Simulation summary

We ran DFT (r2SCAN) on an In atom (bonded to 5 O; 3.84 Å from the defect) at an O vacancy (charge +2; the missing O was bonded to 1 In and 2 Ga; nearest metals Ga at 1.8 Å, Ga at 2.3 Å, In at 2.5 Å, In at 3.1 Å and In at 3.4 Å) in a-In-Ga-O (cation ratio In:Ga = 1:1) (remark: not checked against measurements; a learned potential made the glass; without the cell's charged background, about 0.2 eV higher per unit of positive charge; with the core hole its sign may differ) and found that its initial-state ΔBE(In 1s) vs. the In mean in the defect-free film is 0.14 eV and its initial-state chemical shift of the In 1s XPS binding energy from the same atom's defect-free value is 0.10 eV.
When a surface Mg atom (bonded to 5 O; 2.2 Å below the adsorbate-free surface's top heavy atom) beside intact adsorbed TaCl5 on bare MgO (100) substrate (coverage 0.71 per nm²) is calculated with PBEsol ΔSCF on r2SCAN+rVV10 geometries (remark: its lab check passed, but had no case like this; a bond of the surface opens), the Mg 2p3/2 BE shift from the substrate signal is 0.40 eV.
We ran HSE06 on r2SCAN geometries on a Zn atom (bonded to 5 O; 3.10 Å from the defect) at an O vacancy with one H 2.7 Å away (charge -1; as H on metal; the missing O was bonded to 3 In and 1 Zn; the metals nearest to the vacant site are In at 1.5 Å, In at 2.1 Å, Zn at 2.2 Å, In at 2.4 Å and In at 3.7 Å) in a-In-Zn-O (cation ratio In:Zn = 2:1) (remark: such values missed their lab check; a learned potential made the glass; it may ionize in a larger cell; metals trap two of the electrons, and in HSE06 such forms are almost never as stable as charge +1) and found that its ⁶⁷Zn C_Q is -24.0 MHz.
We ran rev-vdW-DF2 on the band of the antisymmetric N-H stretch of weakly hydrogen-bonded NH2 bonded to Si (2 modes per cell) at the reacting site after the step N-H* + HfCl4 → N-HfCl3* + HCl on α-cristobalite SiO2(101) with 4.9 NH2 per nm² (1.6 nm² cell) (remark: such values missed their lab check in r2SCAN+rVV10; one of several forms of this termination; the product may have lower forms) and found that its mean harmonic wavenumber weighted by IR intensity is 3475 cm-1.
We ran r2SCAN with HSE06 band edges on Rh_Hf in monoclinic HfO2 (in the growth that favours it most, with chemical potentials relative to the elements of -0.32 eV for Rh and -8.85 eV for Hf) (remark: an unsure finite-size correction; not checked against measurements) and found that its defect formation energy ΔHD,q (q = -4, EF = EV) is 17.61 eV and its defect formation energy ΔHD,q (q = -5, EF = EV) is 22.60 eV.
We ran hybrid DFT (HSE06) on F_O-Si_Hf in zircon-type HfSiO4 (charge 0, spin 1/2, about C1 symmetry, nucleus: O with 1 Si at 1.61 Å and 1 Hf at 2.04 Å, 2.49 Å from the atom with the most spin) and found that its integrated p spin density inside the atomic PAW sphere is 0.026 electrons.
We ran r2SCAN on r2SCAN+rVV10 geometries on the adsorbed product of the step S-H* + SiH3(NiPr2) → S-SiH3* + HNiPr2 on Ge(100)-(2×1), with one SH and one H on each dimer, and every SH on the same side of the row (coverage 0.78 per nm²) (remark: the product may have lower forms) and found that its vacuum level with the adsorbate relative to that of the adsorbate-free surface is -0.04 eV.
We ran DFT (r2SCAN) on wurtzite AlN with Ga on 12.5% of the cation sites and Gd on 12.5% of the cation sites (stress-free, one quasi-random Al36Ga6Gd6N48 cell, uniform polarization reversal through the layered hexagonal structure) (remark: the same calculation in r2SCAN+rVV10 missed its lab check; real films switch at far lower fields) and found that its intrinsic Ec from the steepest slope of the path (forward) is 31.3 MV/cm and its intrinsic coercive field from the maximum slope of the switching path, backward is 31.7 MV/cm.
We ran hybrid DFT (HSE06) on Ta_Si in beta-Si3N4 (with the pure elements as reservoirs) (remark: a hybrid suits this metal reservoir poorly; not checked against measurements) and found that its defect formation energy ΔHD,q (q = -4, EF = EV) is 22.47 eV.
When Hf on Si's site at the Lomer edge dislocation in Si (Fd-3m) (Burgers vector 1/2⟨110⟩, line along ⟨110⟩, glide plane (001), core structure: 5/7 ring, one defect per 15.4 Å of line) is calculated with DFT (r2SCAN) (remark: the crystal between the cell's cores is strongly sheared), the nearest-neighbor distance of Hf at the dislocation core, charge state 0 is 2.57 Å, the Loewdin partial charge of the hafnium atom at the dislocation core, for overall defect charge 0 is 0.60 e, the separation between the most favourable binding site and the centre of the dislocation core in charge state 0 is 4.4 Å and the ΔV/V (Voronoi) of its most favorable site in the clean core (q = 0) is 1.9 %.
When the reaction S-S + H2O → S-OH + H-S of one molecule with one S-S bond in non-crystalline GeS2 (mean over 3 typical bonds) is calculated with rev-vdW-DF2 on r2SCAN+rVV10 geometries (remark: barely checked against measurements; a learned potential made the glass; probably about 0.2 eV too low, to judge by coupled cluster on molecules; many such bonds gave no path), the transition-state energy relative to the gas-phase molecule and pristine glass is 2.23 eV and the E_act with respect to the molecule's most favorable state next to the bond is 2.54 eV.
We ran r2SCAN+rVV10 on the reaction CaBr* + F* + SiBr4(g) → CaBr2* + SiFBr3(g) at a top Ca atom (originally bonded to 7 F) on (111) facet of CaF2 (1.52 nm² cell) (remark: not checked against measurements; a state may be metastable) and found that its energy of reaction for ligand uptake is -0.68 eV.
When an O atom (bonded to 4 Zn at 1.90 to 1.98 Å) in a-In-Zn-O (cation ratio In:Zn = 1:2) (defect-free, quenched sample 5) is calculated with HSE06 on r2SCAN geometries (remark: such values missed their lab check; a learned potential made the glass), the ¹⁷O quadrupolar coupling constant C_Q is 2.00 MHz.
We ran DFT (r2SCAN) on the titanium boride TiB2 (P6/mmm, No. 191) (AlB2-type structure, in tension along [0001], other stresses relaxed) and found that its relative change in volume ΔV/V0 under 1% tensile strain is 0.7 %, its relative change in volume ΔV/V0 under 2.5% tensile strain is 1.8 %, its relative change in volume ΔV/V0 under 5% tensile strain is 3.8 %, its relative change in volume ΔV/V0 under 7.5% tensile strain is 5.8 %, its relative change in volume ΔV/V0 under 10% tensile strain is 7.8 % and its relative change in volume ΔV/V0 under 12.5% tensile strain is 9.9 %.
When the reaction of H2SO4 with MoO2(OH)–OMoO2OH (model compound for MoO3) that cleaves the Mo–O linkage in aqueous solution (3 further explicit waters, etchant at 1 mol/L, its parts already together, a path on which the metal first binds the new group) is calculated with ωB97M-V/SMD//B3LYP-D4 (remark: this method missed its lab check; the metal has fewer neighbors than in many solids, so may react far more easily than its film; the metal may hold too few waters; ωB97M-V's barriers on metals are below measured ones; forms with a further bridge, which can be much lower, were left out), the ΔG‡ at 25 °C (maximum rise in G from the reactants or any prior minimum) is 39.6 kJ mol⁻¹ and the log10 k (Eyring, per bond, k in s⁻¹, 25 °C, 1 M preassociated etchant) is 5.8.
We ran PBEsol ΔSCF on r2SCAN+rVV10 geometries on a C atom (in CH3Al; bonded to 3 H and Al) of the adsorbed product of the step AlMe2* → AlMe* + Me* (earlier: AlMe3 monomer dissociates at its bond to Me) on clean Cu(111) surface (coverage 1.14 per nm²) (remark: not checked against measurements; the product may have lower forms; the hole is probably overscreened in this small cell) and found that its vacuum-referenced C 1s BE shift (adsorbate-free substrate's work function added) from the vapor-phase AlMe3 value for C with bonds to 3 H and Al is -0.67 eV.
When SiCl2I2 adsorbate on Mo5Si3(110), Si-terminated is calculated with rev-vdW-DF2, the ΔZPE of adsorption is 0 eV, the Bader charge on the adsorbate (net) is -0.10 e, the adsorption-induced work function change at a coverage of one adsorbate per 1.01 nm² is -0.39 eV and the largest harmonic frequency of the adsorbed species is 545 cm-1.
We ran r2SCAN with HSE06 band edges + a polaron self-interaction correction on Sr_In in ordered In0.25Al0.75P (P-43m, No. 215) (an ordered alloy) (remark: such peaks were too low in GaN; this method missed its lab check on levels) and found that its PL peak position for radiative electron capture by the 0 charge state is 1.36 eV.
When Al_Zn-V_Zn in zinc telluride ZnTe (charge -1, Cs symmetry, local vibrational mode: the 3rd highest of 3) is calculated with DFT (r2SCAN), the fractional contribution of the defect's aluminum atom to the kinetic energy of the mode is 0.88, the greater of the fractional contributions to the mode kinetic energy from the 2 Te neighbours 2.67 Å away from the Al of the defect is 0.05, the squared amplitude of the normalised mass-weighted eigenvector on a Te atom 2.67 Å from the defect Al, smaller of 2 such values is 0.04 and the angle of the mode eigenvector to a ⟨110⟩ axis at the defect's aluminum atom is 1 degrees.
When Co on Ti's site in anatase TiO2 (I41/amd) (charge -1, spin 2, about Cs symmetry, nucleus: O with 1 Co at 1.88 Å and 2 Ti at 1.92 to 1.97 Å, 1.88 Å from the atom with the most spin) is calculated with hybrid DFT (HSE06), the integrated p spin density inside the atomic PAW sphere is 0.142 electrons.
When C on O's site with added H near the interface of amorphous Al2O3 on β-Ga2O3(-201) (3.4 Å into the β-Ga2O3 from interface 1) is calculated with DFT (r2SCAN) (remark: one site in one model; includes a wider rearrangement of the stack; an unsure charge correction; its depth differs with its charge; the passivant doesn't stay bonded at the defect; not checked against measurements), the binding energy of H relative to a free H atom (positive if bound), charge state +4 before and after binding is 1.73 eV and the binding energy (positive if bound) relative to a free H atom (Fermi level at the VBM of β-Ga2O3) is 3.89 eV.
When helium diffusing interstitially in vanadium silicide VSi2 (P6222, No. 180) (in the slowest direction, within the (001) plane) is calculated with RPBE + harmonic transition-state theory on rescaled r2SCAN geometries and vibrations (remark: not checked against measurements; rough, as the barrier is comparable to kT; most of the impurity would be trapped at vacancies, so a measured diffusivity would be lower; reaching this path from the most stable site may cost more), the log10 of the diffusion coefficient in m²/s at 100 °C is -10.8, the log10 of the diffusion coefficient in m²/s at 400 °C is -9.1, the log10 of the diffusion coefficient in m²/s at 800 °C is -8.4, the diffusion activation energy Q (from the slope of the Arrhenius plot at 400 °C) is 0.27 eV and the log₁₀[D₀/(m² s⁻¹)] at 400 °C is -7.1.
When Be_Si-Cl_C in 4H-SiC (P63mc, No. 186) (4H polytype, charge 0, spin 1/2, on the hexagonal site of C and the quasi-cubic site of Si, about C1 symmetry, nucleus: C with 4 Si at 1.88 to 1.90 Å, 4.4 Å from the atom with the most spin) is calculated with hybrid DFT (HSE06), the ¹³C isotropic hyperfine parameter a_iso is 25.0 MHz, the dipolar ¹³C hyperfine coupling constant T (A∥ = a_iso + 2T) is 1.55 MHz, the integrated spin magnetization in the atom's Voronoi volume is 0.016 electrons, the atomic s spin population ρs (PAW sphere) is 0.004 electrons and the integrated p spin density inside the atomic PAW sphere is 0.008 electrons.
We ran r2SCAN ΔSCF on La_Hf-Ti_Hf in ordered Hf0.5Zr0.5O2 (Pc, No. 7) (polar orthorhombic phase, Hf and Zr in alternate (001) planes, charge -1, atom: O with 1 Ti at 1.81 Å, 1 Zr at 2.22 Å and 1 La at 2.44 Å, 1.8 Å from the defect) (remark: such values missed their lab check) and found that its O 1s BE shift referenced to the same crystallographic site in the pristine host is -0.19 eV, its O 1s XPS chemical shift vs. the mean of all oxygen sites in the defect-free crystal is -0.41 eV, its O 1s initial-state CLS vs. the equivalent site in defect-free bulk is 0.17 eV and its final-state term of the O 1s CLS (referenced to the equivalent site in the defect-free bulk) is -0.36 eV.